Simulation summary

The (010) surface plane of LuMoO4 (C2/c) was studied in the study of adsorption in HSE06 (starting from r²SCAN+rVV10's structures), where its energy of adsorption of H2O from the Heyd–Scuseria–Ernzerhof (HSE06) functional equals -0.84 eV.
The (10-11) surface plane of Cu2FeS8Sn3 (R-3m) (slab: large) was studied in the study of adsorption in HSE06 (starting from r²SCAN+rVV10's structures), where its energy of adsorption of H2O from the Heyd–Scuseria–Ernzerhof (HSE06) functional equals -0.35 eV.
The (023) surface plane of CoTi2O5 (cobalt dititanate) (Cmcm) was studied in the study of adsorption in HSE06 (starting from r²SCAN's structures), where its energy of adsorption of H2O from the Heyd–Scuseria–Ernzerhof (HSE06) functional equals -0.58 eV, its energy of adsorption of NH3 from the Heyd–Scuseria–Ernzerhof (HSE06) functional equals -0.84 eV and its HSE06-calculated ΔΔE_ads(H2O − NH3) equals 0.26 eV.
Within the study of adsorption in HSE06 (starting from r²SCAN's structures), the (102) surface plane of stannite-type CuGaSe4Zn2 (slab: large) is found to have an energy of adsorption of H2O from the Heyd–Scuseria–Ernzerhof (HSE06) functional of -0.77 eV.
Within the study of adsorption in HSE06 (starting from r²SCAN's structures), the (10-14) surface plane of B2FeO6Tl (R-3) is found to have an energy of adsorption of H2O from the Heyd–Scuseria–Ernzerhof (HSE06) functional of -0.87 eV, an energy of adsorption of NH3 from the Heyd–Scuseria–Ernzerhof (HSE06) functional of -1.11 eV and a HSE06-calculated ΔΔE_ads(H2O − NH3) of 0.24 eV.
The (001) surface plane of Bi3Br4LaO4 (C2/m) (slab: large) was studied in the study of adsorption in HSE06 (starting from r²SCAN+rVV10's structures), where its energy of adsorption of H2O from the Heyd–Scuseria–Ernzerhof (HSE06) functional equals -0.36 eV.
The (100) surface plane of BeO2Zn (Pna2_1) was studied in the study of adsorption in HSE06 (starting from r²SCAN's structures), where its energy of adsorption of H2O from the Heyd–Scuseria–Ernzerhof (HSE06) functional equals -1.12 eV.
Within the study of adsorption in HSE06 (starting from r²SCAN's structures), the (100) surface plane of P2Ru4Zn (Pnma) (slab: large) is found to have an energy of adsorption of H2O from the Heyd–Scuseria–Ernzerhof (HSE06) functional of -0.20 eV, an energy of adsorption of NH3 from the Heyd–Scuseria–Ernzerhof (HSE06) functional of -1.05 eV and a HSE06-calculated ΔΔE_ads(H2O − NH3) of 0.853 eV.